Calculated properties

compound  symmetry  functional  r2SCAN gap with the coupling [eV]
RbBePO4  Pna2_1, orthorhombic  r2SCAN + spin-orbit coupling  5.96